Calculated properties

hexagonal Y-Ag-Au-In compound Y3AgAu2In3(10-10) [P-62m, hexagonal], top layer half a layer of YAgIn, then In
functional: r2SCAN
isotropic surface stress f (tensile positive): 1.2 N/m

orthorhombic Y3SiS2(001) [Immm, orthorhombic], top layer YS, then YSi
functional: r2SCAN
isotropic surface stress f (tensile positive): 0.4 N/m

monoclinic MoO2(NO3)2(10-1) [P21/c, monoclinic], top layer half a layer of O, then N, 2 O, O, Mo, O, half a layer of O and 2 O
functional: r2SCAN+rVV10
isotropic surface stress f (tensile positive): 0.0 N/m

NiAs-type LaI(10-11), top layer half a layer of La, then I
functional: r2SCAN+rVV10
isotropic surface stress f (tensile positive): 0.5 N/m

BaMnO(BO3) [Pnma], (100) surface, ending in half a plane of O over B
functional: r2SCAN+U
isotropic surface stress f (tensile positive): -0.3 N/m

trigonal Ti6Sn2N (titanium tin nitride) [P-3m1, trigonal], (10-10) surface, top layer TiSn, then 2 Ti
functional: r2SCAN
isotropic surface stress f (tensile positive): 2.2 N/m

Ruddlesden-Popper Sr3Fe2O6(103) [I4/mmm, tetragonal], top layer Sr, then 2 O
functional: r2SCAN+U
isotropic surface stress f (tensile positive): 1.4 N/m

Sc3Rh4Zn [R-3m], (11-20) surface, ending in Sc3Rh4Zn over Sc3Rh4Zn
functional: r2SCAN
isotropic surface stress f (tensile positive): 2.3 N/m

tetragonal Y2Ti2Ge2N(001) [I4/mmm, tetragonal], top layer Y, then Ge
functional: r2SCAN
isotropic surface stress f (tensile positive): 1.7 N/m

tetragonal Bi2NiO6 (bismuth nickel oxide) [P42/mnm, tetragonal], (001) surface, top layer half a layer of NiO2, then BiO2
functional: r2SCAN
isotropic surface stress f (tensile positive): -0.8 N/m

orthorhombic Eu2Ge (europium germanide) [Pnma, orthorhombic], (100) surface, top layer Eu, then Eu and 2 Ge
functional: r2SCAN
isotropic surface stress f (tensile positive): 1.2 N/m

monoclinic CsCN5(011) [P21/c, monoclinic], top layer N, then CsN
functional: r2SCAN
isotropic surface stress f (tensile positive): 0.2 N/m